formula & symmetry & theory & formation energy from the elements [eV atom⁻¹] & measured \\
\hline
CdSr$_2$F$_6$ & I4/mmm, No. 139 & r2SCAN+rVV10 & -3.68 & - \\
Nb$_3$SrO$_6$ & P6$_3$22, No. 182 & DFT (r2SCAN) & -2.87 & - \\
InAl2BO6 & Pnma & DFT (r2SCAN) & -2.74 & - \\
HfMoC2 & R-3m & DFT (r2SCAN) & -0.53 & - \\
YF$_3$ & Pm$\bar{3}$m, No. 221 & DFT (r2SCAN) & -4.38 & YF3 (orthorhombic, Pnma): formation enthalpy -410.7 kcal/mol (298 K) \\
NiHf$_2$ & I4/mcm, No. 140 & DFT (r2SCAN) & -0.32 & - \\
Mg$_3$Na$_6$Si$_4$Se$_{12}$ & P2, No. 3 & r2SCAN+rVV10 & -1.10 & - \\
SnB$_3$O$_6$ & Pa$\bar{3}$, No. 205 & DFT (r2SCAN) & -2.24 & - \\
SrLi$_2$SiSe$_4$ & I$\bar{4}$2m, No. 121 & DFT (r2SCAN) & -1.39 & - \\
Al$_3$O$_5$H & P1, No. 1 & DFT (r2SCAN) & -2.93 & - \\
orthorhombic WO$_2$ & Pnma, No. 62 & DFT (r2SCAN) & -2.10 & WO2 (monoclinic, P21/c): formation enthalpy -589.5 kJ/mol (298 K) \\
Zr$_3$S$_4$ & Cmmm, No. 65 & r2SCAN+rVV10 & -1.84 & - \\
SnGe2O4 & Pbam & DFT (r2SCAN) & -1.50 & - \\
Al$_2$Au$_6$Cu & Fmmm, No. 69 & DFT (r2SCAN) & -0.24 & - \\
Ti$_{16}$B$_{31}$C & P$\bar{6}$m2, No. 187 & DFT (r2SCAN) & -1.08 & - \\
Al$_7$Cu$_{24}$Sb & Imm2, No. 44 & DFT (r2SCAN) & -0.16 & - \\